Calculated properties

When intermetallic Nb₈Au (I4/mmm) is calculated with PET-OMAD-S (machine-learned potential), the lowest optical phonon at the zone centre (negative if imaginary) is 81.87 cm⁻¹. When Sn2SiGe2 (R3m) (+1.2% biaxial strain in the (0001) plane) is calculated with SevenNet-0 (machine-learned potential), the energy relative to the unstrained cell is 1.394 meV/atom and the mean in-plane stress, positive in tension is 0.699 GPa. We ran vdW-DF-C09 on Sc₄In₃N₇ (scandium indium nitride) (I4/mmm) (I4/mmm ordering, 57% unlike pairs) and found that its hole mass (harmonic mean over directions) is 0.554 m_e. When intermetallic YRu₂Cd₃ (P6/mmm) is calculated with rev-vdW-DF2, the density of states within about 0.2 eV of the Fermi level is 1.067 states/eV per atom. When Ta3WTi2C6 (P-3m1) (+0.5% uniaxial strain along [11-20]) is calculated with r²SCAN+rVV10, the volume is 10.6 Å³ per atom. When SrHOF (P6₃mc) is calculated with HSE, the density is 3.735 g/cm³, the mean distance to the nearest neighbour is 1.727 Å, the lattice constant a is 4.069 Å, the lattice constant c is 7.666 Å and the mean distance from the F site to its 13 nearest neighbours is 2.793 Å. We ran LAK on InMn2Rh3 (P4/mmm) (-1.6% uniaxial strain along [001]) and found that its volume is 15.7 Å³ per atom. We ran optB86b-vdW on LuCu6N8 (Fm-3m) (remark: doubtful: the run may have ended in a false, metastable or unconverged electronic or spin state) and found that its net moment is 0.00 μB per atom. We ran GGA-PBEsol on orthorhombic iron disilicide (at 2 GPa) (remark: doubtful: two programs disagree under PBEsol) and found that its mean electron mass is 5.17 electron masses. We ran mBJ on Sr₂HfPtO₆ (strontium hafnium platinum oxide) (C2/m) (at 10 GPa) and found that its calculated band gap is 2.81 eV. We ran r²SCAN on Hf3ZrN2Te2 (P3m1) and found that its energy of formation is -1.16 eV per atom. When ScAgHfS₄ (scandium silver hafnium sulfide) (Imma) (-3% [010] uniaxial strain) is calculated with GGA-PBEsol, the energy relative to the unstrained cell is 3.978 meV/atom and the uniaxial stress, positive in tension is -1.982 GPa.